{"compound": "SrLaCl5", "space_group": "C2/c", "method": "DD-r²SCANH with spin-orbit coupling", "calculated energy band gap [eV]": 6.97}
{"compound": "BiSiTe3", "space_group": "P-31m", "method": "optB86b-vdW", "ρ_calc [g cm⁻³]": 6.17, "energy relative to the most stable decomposition products [meV atom⁻¹]": -38}
{"compound": "La3ScO6", "space_group": "R-3", "method": "HSE", "calculated minimum direct band gap [eV]": 5.63, "calculated Eg^SOC [eV]": 5.62, "ρ_calc [g cm⁻³]": 5.64, "energy relative to the most stable decomposition products [meV atom⁻¹]": 32}
{"compound": "stannite CuZn2InS4", "method": "an optimally tuned hybrid with spin-orbit coupling", "calculated energy band gap [eV]": 2.36}